DFT results

At the HSE level, Na2CdSe2 [C2/c] shows a calculated smallest direct gap of 2.35 eV and a crystallographic density Dx of 3.81 g/cm3.